First-principles data

Task: estimate the TASK result for a V_O–N complex near the o-Hf₀.₅Zr₀.₅O₂(100)/a-Al₂O₃ interface (0.7 angstroms inside the Al₂O₃ (amorphous) from interface 1) (remark: one site in one model; a metastable level in HSE06; the glass itself may hold the carrier; the defect moves or rebonds away from this site; includes a wider rearrangement of the stack; the same calculation in HSE06 missed its lab check).
Answer: (+3/+2) charge transition level above the VBM of orthorhombic Hf₀.₅Zr₀.₅O₂ 0.97 eV

Q: What does HISS give for a V_O–H complex near the o-Hf₀.₅Zr₀.₅O₂(100)/a-SiO₂ interface (1.8 Å deep in the o-phase Hf₀.₅Zr₀.₅O₂, relative to interface 2) (remark: one site in one model; a metastable level in HSE06; the same calculation in HSE06 missed its lab check)?
A: The (+1/0) charge transition level above the VBM of orthorhombic Hf₀.₅Zr₀.₅O₂ is 5.54 eV and the (0/-1) charge transition level above the VBM of orthorhombic Hf₀.₅Zr₀.₅O₂ is 5.67 eV.